First-principles data

At the transition-state theory on r2SCAN+rVV10 level, Mo(CO)6 adsorbed on a full inhibitor layer of butylamine (bound by BuNH2 → C4H10N* + ½ H2; 5.9 per nm²), less one molecule per cell, on bare Mo(110) (1.54 nm² cell) (remark: not checked against measurements; it binds more strongly between the inhibitors; its electronic state is in doubt; with estimated vibrations) shows an Arrhenius Ea for molecular desorption at 250 °C of 0.42 eV, a log10 of the pre-exponential factor for molecular desorption in s⁻¹ at 250 °C of 16.4, a lg(k_des/s⁻¹), molecular desorption, T = 150 °C of 11.4, a lg(k_des/s⁻¹), molecular desorption, T = 250 °C of 12.4 and a lg(k_des/s⁻¹), molecular desorption, T = 350 °C of 13.0.